First-principles data

C40 VSi2 (P6222, No. 180) was studied in DFT-r2SCAN (remark: not checked against measurements), where its ballistic-limit conductance per cross-sectional area, current crossing the (0001) plane equals 0.407 ×10¹⁵ S/m², its ballistic-limit conductance per cross-sectional area, current crossing the (10-10) plane equals 0.404 ×10¹⁵ S/m², its ballistic-limit conductance per cross-sectional area, current crossing the (11-20) plane equals 0.409 ×10¹⁵ S/m², its ballistic-limit conductance per cross-sectional area, current crossing the (10-11) plane equals 0.437 ×10¹⁵ S/m² and its mean ballistic G/A, averaged over all planes equals 0.428 ×10¹⁵ S/m².

Within r2SCAN+rVV10, a slab model of the monoclinic HfO2 (-111) surface (P21/c, free-standing, 6 cation layers) (2×1 lateral cell, bare surfaces) (remark: not checked against measurements) is found to have a surface energy (mean of both faces) of 1.5 J/m^2, a relative energy ΔE referenced to monoclinic P21/c bulk of 340.9 meV per cation and an abs(E_vac(top face) − E_vac(bottom face)) of 0.00 eV.

A Ga atom (bonded to 4 O; 3.45 Å from the defect) at interstitial H (charge -1; as H on metal; nearest metals Zn at 1.6 Å, In at 2.0 Å, In at 3.3 Å, Ga at 3.4 Å and In at 3.6 Å) in In-Ga-Zn oxide (amorphous, 2:2:1 metal atomic ratio) was studied in DFT-r2SCAN (remark: not checked against measurements; a learned potential made the glass; usually not the lowest form at this charge; includes a lasting rearrangement of the glass; without the cell's charged background, about 0.2 eV higher per unit of positive charge; with the core hole its sign may differ), where its initial-state ΔBE(Ga 1s) vs. the Ga mean in the defect-free film equals 0.02 eV and its initial-state Ga 1s core-level binding energy shift relative to the same atom in the defect-free structure equals -0.06 eV.

electron-impact ion-pair formation from gas-phase Rh(SiH3) giving Rh⁺ + SiH3⁻ was studied in r2SCAN-D4//ωB97X-D3(BJ) (remark: not checked against measurements; an atom's spin-orbit lowering may be too small), where its thermodynamic threshold (T = 0 K) equals 9.30 eV.

Within r2SCAN-D4/SMD//B3LYP-D4, F⁻-induced Si–O bond scission in the SiO2 model cluster Si(OSiH3)3-OH in water (3 added explicit waters, c(etchant) = 1 mol/L, along the associative path) (remark: this method missed its lab check) is found to have a G(reactant complex) − G(separated reactants) at 25 °C of 13.7 kJ mol⁻¹, a Gibbs free energy of the first transition state (Si-F bond formation) relative to the separated reactants at 25 °C of 37.9 kJ mol⁻¹, a G_rel of the intermediate (adduct, 25 °C, separated reactants as reference) of 23.2 kJ mol⁻¹, a ΔG_TS2 (Si-O breaking + H transfer, T = 25 °C, relative to the free reactants) of 78.9 kJ mol⁻¹ and a ΔG_PC relative to isolated reactants (T = 25 °C) of 19.9 kJ mol⁻¹.

wurtzite AlN co-doped with Zn (8.33% of cation sites) and Si (8.33% of cation sites) (biaxially strained (0%) (0001) film, single Al40Zn4Si4N48 SQS, coherent polarization reversal through the layered hexagonal phase) was studied in r2SCAN+rVV10 (remark: this method missed its lab check; real films switch at far lower fields), where its forward-switching intrinsic E_c, from the steepest gradient of the energy–polarization path equals 39.1 MV/cm and its intrinsic coercive field for backward switching, from the steepest slope of the energy path equals 39.8 MV/cm.

Within DFT-HSE06, wurtzite AlN co-doped with Be (4.17% of cation sites) and Ge (4.17% of cation sites) (fully relaxed, single Al44Be2Ge2N48 SQS, single domain) (remark: not checked against measurements) is found to have a piezoelectric tensor element e33 of 1.47 C/m2, a piezoelectric tensor element e31 of -0.57 C/m2, a piezoelectric tensor element e15 of -0.29 C/m2 and a piezoelectric modulus e31,f of a laterally clamped film of -0.98 C/m2.

Within rev-vdW-DF2//r2SCAN+rVV10, atomic Cl adsorbed on amorphous SiO2 with 2.1 OSiMe3 and 2.1 OH per nm² (coverage 0.69 per nm², reacted: on 1 Si, CH3 came loose from the slab, and in the surface 1 Si-C bond opened) (remark: not checked against measurements; one small patch, and a learned potential made the glass; the surface is metastable, as it has a lower form; other products may be lower) is found to have an energy of reactive adsorption from the gas phase, negative for exothermic adsorption of -1.14 eV.

Within LAK on r2SCAN geometries, an H atom (of a hydroxyl; nearest O at 0.968 and 2.02 Å; its O has Ga at 1.87 Å (which has 4 O), Zn at 2.01 Å (5 O)) at interstitial H (charge -1; as a hydroxyl; nearest metals Ga at 2.4 Å, Zn at 2.5 Å, Ga at 2.6 Å, Zn at 2.6 Å and Zn at 3.0 Å) in a-InGaZnO4 at a low density of 5.24 g/cm³ (remark: such values missed their lab check, which had only other elements; a learned potential made the glass; metals trap two of the electrons, and in HSE06 such forms are almost never as stable as charge +1; includes a lasting rearrangement of the glass) is found to have a NQCC C_Q for ²H of 0.280 MHz and a quadrupolar asymmetry parameter η_Q of 0.07.

the gas-phase reaction WO2Cl2 → WOCl2 + O was studied in PBE0-D3(BJ) (remark: not checked against measurements; a ground state's spin is unsure), where its bond dissociation energy at 298 K (as an enthalpy) equals 659.9 kJ mol⁻¹ and its entropy of reaction at 298 K and 1 bar equals 160 J/(mol K).

The etch step *MoO + *F → MoOF(g) (the Mo is an adatom, and takes F from the terrace) on Mo(110) with 0.9×10¹⁴ cm⁻² F adsorbed on the terrace (lateral cell area of 1.12 nm²) was studied in rev-vdW-DF2//r2SCAN+rVV10 (remark: not checked against measurements; a higher saddle may lie on the way), where its activation energy equals 0.24 eV and its E_TS − E_products(ads) equals 0.61 eV.

Within scalar-relativistic r2SCAN, a neutral Tc atom interacting with a neutral W atom in vacuum (minimum-energy electronic state among those found) is found to have an energy difference ΔE between the second-lowest and lowest electronic configurations found at a separation of 0.8 Å of 0.08 eV, an energy difference ΔE between the second-lowest and lowest electronic configurations found at a separation of 0.9 Å of 0.31 eV, an energy difference ΔE between the second-lowest and lowest electronic configurations found at a separation of 1 Å of 0.34 eV, an energy difference ΔE between the second-lowest and lowest electronic configurations found at a separation of 1.1 Å of 0.19 eV, an energy difference ΔE between the second-lowest and lowest electronic configurations found at a separation of 1.2 Å of 0.01 eV and an energy difference ΔE between the second-lowest and lowest electronic configurations found at a separation of 1.3 Å of 0.26 eV.

a neutral H atom interacting with a neutral S atom in vacuum (lowest-lying state found, central collision (b = 0), energy in the centre-of-mass frame) was studied in scalar-relativistic PBE0 (remark: not checked against measurements), where its minimum approach distance at an energy of 1000 eV equals 0.1177 Å and its minimum approach distance at an energy of 3000 eV equals 0.0543 Å.

Within HSE06 on r2SCAN geometries, an O atom (bonded to 2 In and 1 Ga; 3.47 Å from the defect) at an O vacancy holding two H (charge +2; as one H on metal and a hydroxyl; the missing O was bonded to 2 In and 2 Zn; nearest metals Zn at 1.9 Å, In at 2.2 Å, In at 2.2 Å, Zn at 2.6 Å and Zn at 3.5 Å) in In-Ga-Zn oxide (amorphous, 2:1:1 metal atomic ratio) (remark: such values missed their lab check; a learned potential made the glass) is found to have an electric quadrupole coupling constant C_Q of the O-17 nucleus of 5.29 MHz.

Within r2SCAN+rVV10//rev-vdW-DF2, TaF3 adsorbed on N-terminated ε-TaN(10-11) (remark: the same calculation in rev-vdW-DF2 missed its lab check on binding energies) is found to have a harmonic Gibbs free energy of adsorption at 10 Pa and 200 °C of -4.00 eV, a harmonic Gibbs free energy of adsorption at 10 Pa and 300 °C of -3.72 eV and a harmonic Gibbs free energy of adsorption at 10 Pa and 400 °C of -3.44 eV.

a polar o-phase (Pca21) Hf0.5Zr0.5O2 (101) film with 12 layers of metal ions and vacuum on both sides (c-axis polarization, alternating hafnium and zirconium planes, uptake of 1 OH⁻ per 37 Å² on the positive face and as many H⁺ on the negative face) was studied in r2SCAN+rVV10 (remark: not checked against measurements), where its ⟨M–O⟩ bond length of 2-coordinated O at the positive polar (P⁺) termination equals 2.02 Å, its mean net Bader charge of O coordinated to 2 metal atoms at the positive polar face equals -1.28 e, its ⟨M–O⟩ bond length of 3-coordinated O at the positive polar (P⁺) termination equals 2.17 Å, its mean net Bader charge of O coordinated to 3 metal atoms at the positive polar face equals -1.33 e, its ⟨d(M–OH)⟩ for μ_2-OH on the P+ face equals 2.22 Å and its Bader charge averaged over OH species bonded to 2 cations at the surface with positive bound charge equals -0.70 e.

Within HSE06 on r2SCAN+rVV10 geometries, polar orthorhombic (Pca21) Hf0.5Zr0.5O2 with Ge on 6.25% of the cation sites (clamped to the polar phase's (111) plane at -1% biaxial strain, in its own lowest orientation, one quasi-random Hf15Zr15Ge2O64 cell) (remark: not checked against measurements) is found to have a computed bandgap energy (counting any defect levels) of 5.6 eV.

Within RPBE on r2SCAN+rVV10 geometries, single Sc atom on freestanding pristine monolayer 1H-MoTe2 (remark: the same calculation in r2SCAN+rVV10 missed its lab check) is found to have a binding energy at the global-minimum site with respect to the free atom, positive if bound of 2.73 eV and an E_TS (through-sheet penetration, free atom = 0) of -0.44 eV.

Within r2SCAN+rVV10 on rev-vdW-DF2 geometries, an ordered monolayer of the alkene C20H40 (Si-H* + R-CH=CH2 → Si-CH2CH2R*, R = octadecyl) on Si(111), with one H on each top Si atom (remark: this kind of calculation missed its lab check) is found to have a most favourable monolayer density in terms of energy per molecule (of 3.13, 3.91 and 5.21) of 3.91 molecules/nm².

A Ga atom (neighbours O at 1.79, 1.85 and 1.86 Å; nearest metal In at 2.93 Å; 1.66 Å from the defect) with the most spin in its sphere at an O vacancy (charge +1; the missing O was bonded to 2 In and 1 Ga; nearest metals Ga at 1.7 Å, In at 1.9 Å, In at 2.7 Å, Ga at 3.1 Å and Ga at 3.3 Å) in indium gallium oxide (amorphous, 1 In per 1 Ga) was studied in LAK on r2SCAN geometries (remark: a learned potential made the glass; this form is never the stable one in HSE06), where its s contribution to the local spin moment in the PAW sphere equals 0.064 electrons, its atomic p spin population (PAW sphere) equals 0.089 electrons and its spin-up minus spin-down d occupation in the atom's PAW sphere equals 0.011 electrons.

An ordered monolayer of the alkyne C14H26 (R-C≡CH → RCC* + ½ H2, R = dodecyl) on pristine (110) facet of W (molecular coverage 4.04 nm⁻², 2 per periodic cell) was studied in BEEF-vdW on rev-vdW-DF2 geometries (remark: this kind of calculation missed its lab check; such changes were mostly too negative), where its work function change upon coating equals -1.03 eV.

gaseous Cu(CO)2 (name: dicarbonylcopper) was studied in binary-encounter-Bethe (BEB) theory on Hartree-Fock orbitals with an ωB97M-V threshold (remark: not checked against measurements; Hartree-Fock's electronic state may differ from DFT's), where its σ_ion (total, electron impact, 50 eV) equals 7.08 Å², its σ_ion (total, electron impact, 70 eV) equals 7.92 Å², its σ_ion (total, electron impact, 100 eV) equals 8.20 Å², its σ_ion (total, electron impact, 200 eV) equals 7.36 Å², its σ_ion (total, electron impact, 500 eV) equals 4.94 Å² and its σ_ion (total, electron impact, 1000 eV) equals 3.20 Å².

the reaction cyclo[CH(SiH2)CHCHCHCH]* → (Cp)* + SiH2* on Si-terminated tetragonal MoSi2(112) was studied in RPBE//rev-vdW-DF2 (remark: not checked against measurements; the surface itself rearranges), where its surface reaction energy ΔE, each adsorbate in its own cell equals 0.06 eV.

Within ωB97M-V//ωB97X-D3(BJ), the gas-phase dissociation GeMe2I⁺ → GeMeI⁺ + CH3 (remark: not checked against measurements) is found to have a fragmentation energy at 0 K of 3.41 eV.

CH2C on O-precovered Ir(111) (3.9 O/nm²) (simulation cell of 1.03 nm² in the surface plane) was studied in optB88-vdW//rev-vdW-DF2 (remark: the same calculation in rev-vdW-DF2 missed its lab check on clean surfaces), where its formation energy w.r.t. CH4(g) + H2(g) equals 1.69 eV and its change in adsorption energy relative to the clean surface (positive = weaker binding) equals 0.26 eV.

Al(701) (Fm-3m, No. 225) (miscut from (100), without reconstruction) was studied in LDA on rescaled PBEsol geometries (remark: not checked against measurements), where its surface energy equals 1.2 J/m^2. When Al (Fm-3m) is measured, the mean surface energy is 0.98 J/m² (solid-vapor surface).

Within DFT-HSE06, an aluminum interstitial in alpha-Ga2O3 (R-3c, No. 167) is found to have a distance between Al and its nearest neighbor O in the +3 charge state of 1.89 Å.

Interstitial N in wurtzite ZnO (P63mc) (charge +1, spin 1, about Cs symmetry, nucleus: O with 1 N at 1.25 Å and 2 Zn at 2.11 to 2.13 Å, 1.25 Å from the atom with the most spin) was studied in r2SCAN on HSE06 geometries (remark: in a test radical the isotropic part was over 25% off the all-electron value), where its ¹⁷O isotropic hyperfine coupling constant equals -40.5 MHz and its anisotropic ¹⁷O hyperfine coupling constant b (A∥ = a + 2b) equals 26.1 MHz.

the gas-phase reaction HfI4 + cyclo[NHSiH2NHSiH2] → Hf(NHSiH2NHSiH2I)I3 (second reactant: a molecular model of a silazane ring of two Si; surface modeled: silicon nitride) was studied in ωB97M-V//ωB97X-D3(BJ) (remark: not checked against measurements; a structure keeps a stray imaginary mode), where its singlet TS enthalpy relative to isolated reactants (T = 298 K) equals -16.3 kJ mol⁻¹.

substitutional Al_Ti in the TiN(001)-electrode/a-Al2O3/TiN(001)-electrode stack (interface 1, first electrode layer from the oxide, 5 nitrogen and 1 oxygen neighbours, N = 8.6×10¹³ cm⁻²) was studied in DFT-r2SCAN (remark: one site in one model; only its sign was checked against measurements), where its change in electron barrier height, ΔΦ_B,n (positive = higher EWF) equals -0.04 eV.

Within r2SCAN+rVV10//rev-vdW-DF2, an adlayer of Cp on Al-terminated Al3Ti(110) (simulation cell of 1.87 nm² in the surface plane) (remark: not checked against measurements; lies above a mixture of thinner and denser layers in rev-vdW-DF2) is found to have an average formation energy per adsorbate with respect to CH4 and H2 gases, 4.8 adsorbates/nm² of 6.54 eV.

a C dangling bond (backed by three Si) with added F near the interface of nitrided SiO2 on the polar faces of 4H-SiC (1.0 Å into the 4H-SiC from interface 2, the C face, (000-1), of 4H-SiC against nitrided SiO2) was studied in DFT-HSE06 (remark: one site in one model; the site was built around H, so may be tight; a lower structure may be missing; not checked against measurements), where its E_b(F) at constant q = 0 (vs. free F atom, E_b > 0 means bound) equals 3.57 eV, its binding energy relative to an isolated F atom (positive if bound) with the Fermi level at the 4H-SiC valence band maximum equals 3.57 eV, its F removal energy referenced to the free atom at E_F = (E_c + E_v)/2 of 4H-SiC (positive if bound) equals 3.57 eV and its F removal energy referenced to the free atom at E_F = E_v + E_g of 4H-SiC (positive if bound) equals 2.15 eV.